Crystal & Space group & Case & Method & Remark & Result & expt. \\
\hline
La6Sn3O2 & I4/mmm & 119Sn Mössbauer spectrum & r2SCAN & - & mean isomer shift against CaSnO3 or SnO2 1.84 mm/s & - \\
monoclinic Sc2CuAs & P2_1/m & - & r2SCAN & - & shear modulus 57.3 GPa; Young's modulus 144 GPa; Poisson ratio 0.26; density 5.18 g/cm³; hydrostatic bulk modulus 98.6 GPa; universal anisotropy index 0.38 & - \\
orthorhombic Hg3CdS4 & Pmn2_1 & - & HSE06 & - & computed band gap 0.89 eV & - \\
monoclinic Mg5Ga5Al2 & C2/m & - & r2SCAN & - & field gradient Vzz (Al) 1.18 ×10²¹ V/m²; field gradient's asymmetry (Al) 0.51; quadrupole coupling size (Al) 4.19 MHz; highest NQR line (Al) 1.20 MHz & - \\
CsUF5 & Imma & - & HSE06 & - & computed least direct gap 3.74 eV & - \\
C4H16Mn2N2O14P2 & P21/c & - & HSE06 & - & computed band gap 3.76 eV & - \\
tetragonal Ba4AgIn & P4/mmm & - & r2SCAN & - & resistivity times mean free path along worst axis 133 ×10⁻¹⁶ Ω m²; spin polarisation of current 9 % & - \\
trigonal FrRb2H3 & P-3m1 & - & r2SCAN+rVV10 & - & nearest neighbours (Rb–H) 2.99 Å; nearest neighbours (Fr–H) 3.17 Å & - \\
tetragonal La2CoAl8 & P4/mmm & - & r2SCAN & metallic, and in good metals electrons carry most of the heat & bulk over shear modulus 1.26; longitudinal sound speed 6.20 km/s; transverse sound speed 3.85 km/s; mean sound speed 4.24 km/s; Debye temperature 468 K; minimum lattice thermal conductivity 1.1 W/(m K) & - \\
jeppeite (K2Ti6O13) & C2/m & - & HSE06 & - & computed least direct gap 4.56 eV; computed band gap with spin-orbit coupling 4.50 eV & band gap = 3.5 eV (powder) \\
monoclinic Cd3In2Cl8 & C2/m & - & HSE06 & - & computed least direct gap 3.80 eV; computed band gap with spin-orbit coupling 3.69 eV & - \\
triclinic LiC2HO4·H2O & P1 & - & r2SCAN & - & formation energy -1.30 eV/atom & - \\
Li3Pb2PaS6 & C2/m & - & r2SCAN & - & electron mass (along b) 26 m_e; electron mass (at 12° from [10−1]) 42 m_e & - \\
monoclinic YPd3As2 & C2/m & - & r2SCAN & - & plasma frequency 2.51 eV; rms Fermi velocity 3.15 ×10⁵ m/s; resistivity times mean free path 26.7 ×10⁻¹⁶ Ω m²; lowest plasma frequency 1.94 eV; highest plasma frequency 3.09 eV; resistivity times mean free path along best axis 19.8 ×10⁻¹⁶ Ω m² & - \\
tetragonal CaRh2Ga2 & P4/nmm & - & r2SCAN & - & states at the Fermi level 0.33 per eV per atom & - \\
tetragonal Cs5AgO2Se & P4/mmm & - & r2SCAN+rVV10 & - & energy above hull 19 meV/atom; cohesive energy 2.87 eV/atom; density 4.46 g/cm³ & - \\
monoclinic (H3O)ClO4 & P2_1/c & - & r2SCAN+rVV10 & - & electron density of states mass 0.60 m_e; effective density of conduction states at 300 K 1.2e+19 per cm³; distance to the next conduction band 0.98 eV; hole mass 13 m_e; hole density of states mass 19 m_e; effective density of valence states at 300 K 2e+21 per cm³ & - \\
hexagonal Sc4AuAlC2 & P-6m2 & - & r2SCAN & - & states at the Fermi level per eV per atom of its element (Sc 3d) 0.57; states at the Fermi level per eV per atom of its element (Au 5d) 0.031; states at the Fermi level per eV per atom of its element (Al 3p) 0.43; states at the Fermi level per eV per atom of its element (C 2p) 0.064 & - \\
rhombohedral Mn2GaCr3S8 & R-3m & - & r2SCAN & - & magnetic moment 0.00 μB/atom & - \\
Nb2Co2Au & P4/mbm & - & r2SCAN & - & interband ε2 (3 eV) 28; interband ε2 (5 eV) 11 & - \\
Ra(AsF6)2 & P1 & - & r2SCAN+rVV10 & - & electron mass within layers 0.88 m_e; electron density of states mass 0.87 m_e; effective density of conduction states at 300 K 2e+19 per cm³; distance to the next conduction band 0.74 eV; hole mass 49 m_e; hole density of states mass 34 m_e & - \\
monoclinic RbCuRuCl6 & C2 & - & r2SCAN+rVV10 & - & energy above hull 47 meV/atom; cohesive energy 3.31 eV/atom; density 3.16 g/cm³ & - \\
cubic TiMn2Fe & F-43m & - & r2SCAN & - & nearest neighbours (Mn–Mn) 2.57 Å; nearest neighbours (Ti–Fe) 2.57 Å; nearest neighbours (Ti–Mn) 2.57 Å & - \\
tetragonal Ta2NbAu & P4/mmm & - & r2SCAN & - & electrons per atom (filled shells, Ta 5d) 4.0; band centre from the Fermi level (filled shells, Ta 5d) -2.15 eV; electrons per atom (filled shells, Nb 4d) 4.4; band centre from the Fermi level (filled shells, Nb 4d) -1.97 eV; electrons per atom (filled shells, Au 5d) 9.4; band centre from the Fermi level (filled shells, Au 5d) -5.53 eV & - \\
monoclinic Sb2CNH3F14 & P2_1/m & - & r2SCAN+rVV10 & - & electrons per atom (filled shells, N 2p) 4.1; band centre from the valence band top (filled shells, N 2p) -5.32 eV; electrons per atom (filled shells, H 1s) 0.4; band centre from the valence band top (filled shells, H 1s) -5.65 eV; electrons per atom (filled shells, F 2p) 5.5; band centre from the valence band top (filled shells, F 2p) -1.65 eV & - \\
orthorhombic VFe4Rh & Cmmm & - & r2SCAN & - & plasma frequency 5.15 eV; rms Fermi velocity 4.55 ×10⁵ m/s; resistivity times mean free path 9.37 ×10⁻¹⁶ Ω m²; lowest plasma frequency 4.44 eV; highest plasma frequency 5.50 eV; resistivity times mean free path along best axis 8.13 ×10⁻¹⁶ Ω m² & - \\
tetragonal Rb3Pd2Br7 & I4/mmm & - & HSE06 & - & computed least direct gap 1.58 eV & - \\
tetragonal Cu4Zn3Al & I4/mmm & - & r2SCAN & - & mean Bader charge (Cu) -0.48 e; mean Bader charge (Zn) 0.15 e; mean Bader charge (Al) 1.48 e & - \\
Ti2MoB2 & P4/mbm & - & r2SCAN & - & absorption of a small sphere in water (400 to 700 nm) 12 μm²/μm³; absorption of a small sphere in water (700 to 1350 nm) 5.2 μm²/μm³ & - \\
monoclinic Na3Mg2RuO6 & C2/m & - & r2SCAN & - & quadrupole coupling size (Ru) 19.6 MHz; highest NQR line (Ru) 5.63 MHz & - \\
monoclinic NH4N2SO2F5 & P2_1/m & - & r2SCAN+rVV10 & - & mean Bader basin volume (N) 11.1 Å³; mean Bader basin volume (H) 2.5 Å³; mean Bader basin volume (S) 3.5 Å³; mean Bader basin volume (O) 13.9 Å³; mean Bader basin volume (F) 13.9 Å³ & - \\
LaIr3Si2 & P6/mmm & - & r2SCAN & - & states at Fermi level with spin-orbit coupling 0.32 per eV per atom; cohesive energy with spin-orbit coupling 6.37 eV/atom & - \\